Formula & Symmetry & Case & measured & Method & Theoretical band gap [eV] \\
\hline
Pb$_4$GeSi$_7$ & P3m1 & on the lattice of Sn4GeSi7 & - & DFT-HSE06 & 0.00 \\
V & P63/mmc & - & V (Im-3m): band gap = 0 eV (a metal, no gap) & PBEsol+DMFT & 0.00 \\
GaIn$_5$P$_3$Sb$_3$ & P3m1 & +2.4% uniaxial strain along [0001] & - & HSE12s & 0.00 \\
Al$_4$Ga$_2$P$_5$As & P3m1 & - & - & PBEsol+D3 & 1.21 \\
PbNiK$_2$O$_4$ & P2/m & spins alternating (001) planes & - & DFT-r2SCAN & 1.19 \\
V$_3$Hf$_2$N$_5$ & P$\bar{6}$m2 & - & - & N12-SX & 0.00 \\
ScLaO & P4/nmm & on the lattice of LaAlO & - & DFT-r2SCAN & 0.00 \\
cubic HfO2 & Fm-3m & - & HfO2 (amorphous): band gap = 5.7 eV (electron energy loss spectroscopy) & PBEsol+U & 3.75 \\